Q: What does r2SCAN + transition-state theory with r2SCAN vibrations give for the Si adatom on the terminating Si layer of C49-structured TiSi₂(021) (ideal cut) (remark: this method missed its lab check on pure metals' adatoms; another, rearranged cut of this plane is lower; this ideal face wouldn't be stable in equilibrium)?
A: The log10 of the defect's own diffusion coefficient in cm²/s at 300 °C (along [100]) is -5.6.

Q: What does RPBE + transition-state theory with r2SCAN vibrations give for a missing calcium atom in CaSi₂ [R3̄m] (remark: the same calculation in r2SCAN missed its lab check on diffusion in compounds)?
A: The log10 of the defect's own diffusion coefficient in cm²/s at 300 °C (in the basal plane) is -11.1.

Task: estimate the PBEsol + transition-state theory with r2SCAN vibrations result for a vacant surface lattice site on (100)-oriented fcc Ir (ideal cut) (remark: the same calculation in r2SCAN missed its lab check on pure metals' adatoms).
Answer: log10 of the defect's own diffusion coefficient in cm²/s at 300 °C -16.2, log10 of the surface mass-transport diffusivity δD in cm³/s at 100 °C -42.8, log10 of the surface mass-transport diffusivity δD in cm³/s at 300 °C -30.9 and log10 of the surface mass-transport diffusivity δD in cm³/s at 400 °C -27.6

Q: What does PBEsol + transition-state theory with r2SCAN vibrations give for Si vacancy in NiSi [Pnma] (remark: the same calculation in r2SCAN missed its lab check on diffusion in compounds)?
A: The log10 of the defect's own diffusion coefficient in cm²/s at 300 °C (along c) is -15.0.

Q: What does RPBE + transition-state theory with r2SCAN vibrations give for the Al adatom on Al/Lu-terminated L12 Al3Lu(111) (ideal cut) (remark: the same calculation in r2SCAN missed its lab check on pure metals' adatoms; this ideal face wouldn't be stable in equilibrium)?
A: The log10 of the defect's own diffusion coefficient in cm²/s at 300 °C is -7.6.

Q: What does r2SCAN + transition-state theory with r2SCAN vibrations give for substitutional Pd on the Si sublattice paired with a single Si vacancy in Pd₂Si [P6̄2m] (remark: this method missed its lab check on diffusion in compounds; the vibrations may not be converged with the k-points; a lower path may exist; may not be converged with the cell's size; the crystal distorts easily, so it may depend on the cell; may be far off, as the crystal is nearly unstable; an unusually small prefactor, for which the harmonic approximation is untested)?
A: The log10 of the defect's own diffusion coefficient in cm²/s at 300 °C (in the basal plane) is -20.3.

Task: estimate the PBEsol + transition-state theory with r2SCAN vibrations result for the Rh adatom on Si-terminated MnP-type RhSi(011) (ideal cut, lowest-energy termination) (remark: the same calculation in r2SCAN missed its lab check on pure metals' adatoms).
Answer: log10 of the defect's own diffusion coefficient in cm²/s at 300 °C (across [100]) -13.2, log10 of the surface mass-transport diffusivity δD in cm³/s at 100 °C (across [100], stoichiometric crystal) -45.4, log10 of the surface mass-transport diffusivity δD in cm³/s at 300 °C (across [100], stoichiometric crystal) -32.8 and log10 of the surface mass-transport diffusivity δD in cm³/s at 400 °C (across [100], stoichiometric crystal) -29.3

Task: estimate the RPBE + transition-state theory with r2SCAN vibrations result for V_La-V_Si divacancy in LaSi₂ [I4₁/amd] (remark: the same calculation in r2SCAN missed its lab check on diffusion in compounds; a lower path may exist).
Answer: log10 of the defect's own diffusion coefficient in cm²/s at 300 °C (in the basal plane) -17.7

Task: estimate the PBEsol + transition-state theory with r2SCAN vibrations result for the Si adatom on the FeB-type TiSi(001) surface with mixed Si/Ti termination (ideal cut, lowest-energy termination) (remark: the same calculation in r2SCAN missed its lab check on pure metals' adatoms; this ideal face wouldn't be stable in equilibrium).
Answer: log10 of the defect's own diffusion coefficient in cm²/s at 300 °C (along [010]) -10.2

Task: estimate the RPBE + transition-state theory with r2SCAN vibrations result for the Ir vacancy on Ir/Si-terminated MnP-type IrSi(010) (ideal cut) (remark: the same calculation in r2SCAN missed its lab check on pure metals' adatoms; the perfect crystal would probably distort at 0 K; a lower path may exist; this ideal face wouldn't be stable in equilibrium; the crystal distorts easily, so it may depend on the cell).
Answer: log10 of the defect's own diffusion coefficient in cm²/s at 300 °C (along [100]) -11.0

Q: What does RPBE + transition-state theory with r2SCAN vibrations give for Y vacancy in YSi [Cmcm] (remark: the same calculation in r2SCAN missed its lab check on diffusion in compounds)?
A: The log10 of the defect's own diffusion coefficient in cm²/s at 300 °C (along a) is -19.3.

Q: What does RPBE + transition-state theory with r2SCAN vibrations give for Hf on Al's site paired with one Al vacancy in HfAl [Cmcm] (remark: the same calculation in r2SCAN missed its lab check on diffusion in compounds)?
A: The log10 of the defect's own diffusion coefficient in cm²/s at 300 °C (along c) is -10.8.

Q: What does r2SCAN + transition-state theory with r2SCAN vibrations give for the Al vacancy on Al/Nb-terminated D022 Al3Nb(112) (ideal cut) (remark: this method missed its lab check on pure metals' adatoms; its lowest form is Nb vacancy plus Nb on Al's site; uses lower magnetic states in which it wasn't relaxed)?
A: The log10 of the defect's own diffusion coefficient in cm²/s at 300 °C (across [11-1]) is -13.2, the log10 of the surface mass-transport diffusivity δD in cm³/s at 100 °C (across [11-1], stoichiometric crystal) is -47.0, the log10 of the surface mass-transport diffusivity δD in cm³/s at 300 °C (across [11-1], stoichiometric crystal) is -33.7 and the log10 of the surface mass-transport diffusivity δD in cm³/s at 400 °C (across [11-1], stoichiometric crystal) is -30.1.

Task: estimate the RPBE + transition-state theory with r2SCAN vibrations result for V_Al-V_Ti divacancy in Al₂Ti [Cmmm] (with the a axis shorter than b) (remark: the same calculation in r2SCAN missed its lab check on diffusion in compounds; a lower path may exist).
Answer: log10 of the defect's own diffusion coefficient in cm²/s at 300 °C (along c) -15.9

Q: What does PBEsol + transition-state theory with r2SCAN vibrations give for the Ti adatom on Al-terminated L10 TiAl(001) (ideal cut, lowest-energy termination) (remark: the same calculation in r2SCAN missed its lab check on pure metals' adatoms; its lowest form is Ti on Al's site plus Al adatom; uses lower magnetic states in which it wasn't relaxed)?
A: The log10 of the defect's own diffusion coefficient in cm²/s at 300 °C is -17.3, the log10 of the surface mass-transport diffusivity δD in cm³/s at 100 °C (stoichiometric crystal) is -41.9, the log10 of the surface mass-transport diffusivity δD in cm³/s at 300 °C (stoichiometric crystal) is -30.7 and the log10 of the surface mass-transport diffusivity δD in cm³/s at 400 °C (stoichiometric crystal) is -27.5.

Q: What does RPBE + transition-state theory with r2SCAN vibrations give for the Ru adatom on Si-terminated CsCl-type RuSi(111) (ideal cut, lowest-energy termination) (remark: the same calculation in r2SCAN missed its lab check on pure metals' adatoms; this ideal face wouldn't be stable in equilibrium)?
A: The log10 of the defect's own diffusion coefficient in cm²/s at 300 °C is -19.4, the log10 of the surface mass-transport diffusivity δD in cm³/s at 100 °C (stoichiometric crystal) is -49.7, the log10 of the surface mass-transport diffusivity δD in cm³/s at 300 °C (stoichiometric crystal) is -35.9 and the log10 of the surface mass-transport diffusivity δD in cm³/s at 400 °C (stoichiometric crystal) is -32.0.